DFT-HSE06 predicts that orthorhombic LiZn2GeO3N [Pmn2_1] has an energy of formation of -1.36 eV/atom.

DFT-r2SCAN gives monoclinic Y2Sc2Zr2BeB11 [Pm] (non-spin-polarized) an energy of formation of -0.76 eV/atom.

DFT-r2SCAN gives monoclinic Si13As9 [P2/m] an energy of formation of -0.07 eV/atom.

DFT-r2SCAN gives orthorhombic RbBa3O2 [Cmcm] an energy of formation of -1.80 eV/atom.

r²SCAN+rVV10 predicts that tetragonal Ta5GaSn2 [I4/mcm] has an energy of formation of -0.16 eV/atom.

DFT-r2SCAN gives cubic Li16O7 [Fm-3m] an energy of formation of -1.75 eV/atom.

DFT-r2SCAN gives cubic KBaSb [F-43m] an energy of formation of -0.98 eV/atom.

r²SCAN+rVV10 predicts that 4H-SnSe2 [P63mc] has an energy of formation of -0.44 eV/atom. As measured, SnSe2 (P-3m1) has a formation enthalpy of -125 kJ/mol, or -0.432 eV/atom (298 K).

r²SCAN+rVV10 gives Be5PoTe4 [R3m] an energy of formation of -0.39 eV/atom.

r²SCAN+rVV10 predicts that orthorhombic Hf4WMoTe4 [Cmmm] has an energy of formation of -0.58 eV/atom.

r²SCAN+rVV10 predicts that tetragonal Tl2ZnSiTe4 [I-42m] has an energy of formation of -0.34 eV/atom.

DFT-r2SCAN gives orthorhombic Cr4Al3B4 [Immm] an energy of formation of -0.36 eV/atom.

r²SCAN+rVV10 predicts that rhombohedral LuHfIrPtSb2 [R3m] has an energy of formation of -1.14 eV/atom.

r²SCAN+U predicts that KCoMn2O6 [C2/m] has an energy of formation of -1.76 eV/atom.

DFT-r2SCAN predicts that Co2Pt [Immm] has an energy of formation of -0.05 eV/atom.

DFT-r2SCAN predicts that Mg2NiGa [F-43m] has an energy of formation of -0.12 eV/atom.